First-principles data

Q: What does r2SCAN give for a neutral Sn vacancy in Cd5Sn3Se8 [R-3m] (32-atom cell, from the pure elements)?
A: The defect formation energy is 0.7 eV.

Task: estimate the r2SCAN result for PbSnSTe [Cm, No. 8].
Answer: energy of formation -0.4 eV/atom

Q: What does r2SCAN give for an Au_Al center in 2H-CuAlO2 (1/8 substitution) (remark: doubtful: the moment doesn't fit the electron count, so bands are partly filled on this k-mesh)?
A: The net spin moment of the cell is 1.04 μB and the largest spin moment on one atom is 0.456 μB.

Task: estimate the HSE06 result for As substituting for Al (site 2 of 3) in WAl5 [P6322] (1 in 40).
Answer: density of states within about 0.4 eV of the Fermi level 0.186 states/eV per atom

Task: estimate the HSE06 result for Cu3AgSb4 [Cm, No. 8].
Answer: theoretical band gap 0.0 eV

Q: What does r2SCAN give for a neutral Si_Ti center in TiSiO4 [F-43m, No. 216] (24-atom host supercell)?
A: The mean outward shift of the defect site's first shell of neighbours is -0.160 Å and the largest shift of a host atom is 0.160 Å.

Q: What does PBEsol give for a Fe_V center in ZrTi3V2C6 [C2/m, No. 12] (1/6 substitution) (remark: doubtful)?
A: The net spin moment of the cell is 0.293 μB.

Q: What does HLE16 give for HfSi2C3(100) [Imm2, No. 44] (9.6 Å slab)?
A: The theoretical smallest direct gap is 1.264 eV.

Task: estimate the HSE12s result for ZrTaIr2(110) [P4/mmm, No. 123] (4.2 Å slab).
Answer: theoretical band gap 0.0 eV

Task: estimate the r2SCAN result for K2IrBr6 [C2/m, No. 12].
Answer: density of states within about 0.2 eV of the Fermi level 0.554 states/eV per atom, spin polarisation near the Fermi level -87.18 % and largest spin moment on one atom 0.560 μB

Q: What does r2SCAN give for Co2Pt2NiAl5 [Amm2, No. 38]?
A: The net moment is 0.2 μB/atom.

Task: estimate the LDA result for an Ag_Ru center in YRuIrB2 [I-4m2, No. 119] (1/5 substitution).
Answer: density of states within about 0.4 eV of the Fermi level 0.329 states/eV per atom

Task: estimate the HSE06 result for a Sb_Sn center (8-fold site) in Hf5Sn4 [P63/mcm, No. 193] (1/16 substitution) (remark: doubtful: it includes the strain energy of another functional's geometry).
Answer: substitution energy -0.5 eV

Q: What does HSE06 give for a S_Te center in Pt2AuTe3 [P-3m1, No. 164] (1/18 substitution)?
A: The density of states within about 0.4 eV of the Fermi level is 0.284 states/eV per atom.

Task: estimate the r2SCAN result for Rb2CaZn2S4(010) [C2/m, No. 12] (5.9 Å slab).
Answer: surface energy 0.7 J/m2

Task: estimate the HSE06 result for NbNiSn(110) [F-43m, No. 216] (10.5 Å slab) (remark: doubtful: it includes the strain energy of another functional's geometry).
Answer: surface energy 1.5 J/m2